Simulation summary

ordered Hg0.4Zn0.6Te(100) (I-4m2, #119), 4.4-Å-thick slab / LDA / CBM depth below vacuum 3.29 eV
BaWN3(010) (C2/m, #12), 7.7-Å-thick slab / HSE06 / CBM depth below vacuum 1.56 eV
PdTeI2, ultrathin sheet / TASK / CBM depth below vacuum 5.33 eV
Hf2ZrS4Se2 (C2, #5), ultrathin sheet, number of layers: 3 / rVV10 / CBM depth below vacuum 5.30 eV
orthorhombic KCNS(010), 6.6-Å-thick slab / PBEsol / CBM depth below vacuum 1.83 eV
hexagonal gadolinium oxysulfide(11-20) (P-3m1, #164), 5.7-Å-thick slab / r2SCAN / CBM depth below vacuum 1.96 eV
TiHf2S6 (P-31m, #162), ultrathin sheet, number of layers: 2 / r2SCAN / CBM depth below vacuum 5.51 eV
Sr2SeBr2, Cl substituting for Br in a sheet, 1 in 14 / PBEsol (remark: doubtful) / CBM depth below vacuum 3.31 eV
PbRuTeO6(11-20) (P312, #149), 10.5-Å-thick slab / HSE03 / CBM depth below vacuum 5.33 eV
ordered Ga0.4Al0.6P0.2As0.8(010) (Imm2, #44), 8.0-Å-thick slab / PBEsol / CBM depth below vacuum 4.26 eV
CuCdAlS3(010) (Cm, #8), 5.7-Å-thick slab / BEEF-vdW / CBM depth below vacuum 4.11 eV
scheelite-type LiBiF4(101), 14.3-Å-thick slab / r²SCAN+D4 / CBM depth below vacuum 1.53 eV
antiferroelectric potassium cyanide(001), 21.1-Å-thick slab / PBEsol / CBM depth below vacuum 1.95 eV
Y2SSeH2(11-20) (P-3m1, #164), 7.5-Å-thick slab / SG4 / CBM depth below vacuum 3.06 eV
Ca4BiTe2Br (I4/mmm), (100) surface, 15.7 Å film / HISS+SOC / CBM depth below vacuum 2.35 eV
RhTaO4(001) (P2/c, #13), 7.7-Å-thick slab / BEEF-vdW / CBM depth below vacuum 5.88 eV
KInO2 (P63/mmc), (11-20) surface, 5.0 Å film / r²SCAN+D4 / CBM depth below vacuum 2.28 eV
high-pressure uranium trioxide(100), 5.2-Å-thick slab / PBEsol / CBM depth below vacuum 5.77 eV
manganese hexafluorotitanate(001) (Fm-3m, #225), 7.9-Å-thick slab / PBEsol+SOC / CBM depth below vacuum 5.19 eV
Sc3NO3(010) (P21/m, #11), 4.7-Å-thick slab / HLE16 / CBM depth below vacuum 4.13 eV
MgS2(001) (Pa-3, #205), 12.1-Å-thick slab / HSE06 / CBM depth below vacuum 2.63 eV
TlGeF2Br (P21/m, #11), ultrathin sheet, number of layers: 2 / HISS+SOC (remark: doubtful: the cell may not be fully relaxed) / CBM depth below vacuum 2.99 eV
KIn2ClBr2(110) (I4/mmm, #139), 12.9-Å-thick slab / HSE06 / CBM depth below vacuum 2.20 eV
Ag2AuGaF6(010) (C2/m, #12), 17.1-Å-thick slab / PBEsol / CBM depth below vacuum 5.15 eV
ordered GeS0.5Te0.5(100) (P21/m, #11), 17.3-Å-thick slab / LDA / CBM depth below vacuum 3.85 eV
LiSnBr3(010) (P21/m, #11), 6.5-Å-thick slab / MS-PBEl / CBM depth below vacuum 3.49 eV
strontium titanate(100) (P21/m, #11), 21.5-Å-thick slab / OFR2 / CBM depth below vacuum 1.78 eV; vs measured: SrTiO3 (Pm-3m): electron affinity 3.9 eV
InGeTe3 (R-3), sheet, 1 layer / HSE06+D3 / CBM depth below vacuum 4.08 eV
ordered InP0.5Sb0.5(100) (C2, #5), 17.5-Å-thick slab / r2SCAN / CBM depth below vacuum 4.08 eV
CsLaTe2(11-20) (R-3m, #166), 7.0-Å-thick slab / HSEsol / CBM depth below vacuum 2.54 eV
CaAg2GeS4(100) (I222, #23), 13.5-Å-thick slab / PBEsol / CBM depth below vacuum 4.54 eV
ordered LiBa0.5Sr0.5Bi(11-20) (P-3m1, #164), 4.9-Å-thick slab / LDA / CBM depth below vacuum 2.09 eV